Simulation summary

HSE06 (partly with r2SCAN force constants) + T-matrix and Boltzmann transport predicts that a Ga-for-C substitution (Ga_C) in 3C-carborundum (charge +2, 3 unpaired electrons, no free-carrier scattering, 1e20 defects/cm³) (remark: the same calculation in r2SCAN missed its lab check on dopants that give free carriers; the defect's scattering is probably a little low; leaves out scattering by the defect's spin or reorientation; may not be converged in the phonon mesh; from a small supercell, whose images affect the defect strongly) has a lattice thermal conductivity at 300 K (free paths limited by boundaries to 20 nm) of 29.2 W/(m K), a lattice thermal conductivity at 300 K (free paths limited by boundaries to 100 nm) of 62.4 W/(m K) and a lattice thermal conductivity at 300 K (free paths limited by boundaries to 1000 nm) of 101 W/(m K). PBEsol (partly with r2SCAN force constants) + T-matrix and Boltzmann transport predicts that a Ni-for-Al substitution (Ni_Al) in alpha-aluminum(III) oxide (#167) (charge -1, 2 unpaired electrons, no free-carrier scattering, averaged over directions) (remark: the same calculation in r2SCAN missed its lab check on dopants that give free carriers; the defect's scattering is probably a little low; leaves out scattering by the defect's spin or reorientation) has a lattice thermal conductivity at 300 K (1e17 defects/cm³) of 36.5 W/(m K), a lattice thermal conductivity at 300 K (1e18 defects/cm³) of 36.4 W/(m K), a lattice thermal conductivity at 300 K (1e19 defects/cm³) of 35.7 W/(m K), a lattice thermal conductivity at 300 K (1e20 defects/cm³) of 31.2 W/(m K) and a lattice thermal conductivity at 300 K (1e21 defects/cm³) of 19.6 W/(m K). r2SCAN + T-matrix and Boltzmann transport gives an Er-for-Zn substitution (Er_Zn) in rhombohedral IGZO (ZnInGaO4) (#160) (ordered model, charge +1, no free-carrier scattering, 1e20 defects/cm³, averaged over directions) (remark: this method missed its lab check on dopants that give free carriers; the real, disordered material conducts heat much less well) a lattice thermal conductivity at 300 K (with only the defect's mass change) of 20.0 W/(m K). PBEsol (partly with r2SCAN force constants) + T-matrix and Boltzmann transport predicts that a Ge-for-Al substitution (Ge_Al) in wurtzite aluminium nitride (charge -1, no free-carrier scattering, 1e20 defects/cm³, averaged over directions) (remark: the same calculation in r2SCAN missed its lab check on dopants that give free carriers) has a lattice thermal conductivity at 300 K (with only the defect's mass change) of 171 W/(m K). PBEsol (partly with r2SCAN force constants) + T-matrix and Boltzmann transport gives a substitutional Pd dopant (Pd_C) in cubic diamond (carbon) (charge +1, 1 unpaired electron, no free-carrier scattering, 1e20 defects/cm³) (remark: the same calculation in r2SCAN missed its lab check on dopants that give free carriers; leaves out scattering by the defect's spin or reorientation; rough, as its spin state depends on the k-points) a lattice thermal conductivity at 300 K (free paths limited by boundaries to 20 nm) of 61.9 W/(m K), a lattice thermal conductivity at 300 K (free paths limited by boundaries to 100 nm) of 157 W/(m K) and a lattice thermal conductivity at 300 K (free paths limited by boundaries to 1000 nm) of 263 W/(m K). PBEsol (partly with r2SCAN force constants) + T-matrix and Boltzmann transport gives an Er-for-Ga substitution (Er_Ga) in monoclinic gallium sesquioxide (octahedral Ga site, neutral, averaged over directions) (remark: the same calculation in r2SCAN missed its lab check) a lattice thermal conductivity at 300 K (1e17 defects/cm³) of 17.0 W/(m K), a lattice thermal conductivity at 300 K (1e18 defects/cm³) of 16.9 W/(m K), a lattice thermal conductivity at 300 K (1e19 defects/cm³) of 16.1 W/(m K), a lattice thermal conductivity at 300 K (1e20 defects/cm³) of 12.8 W/(m K) and a lattice thermal conductivity at 300 K (1e21 defects/cm³) of 7.01 W/(m K).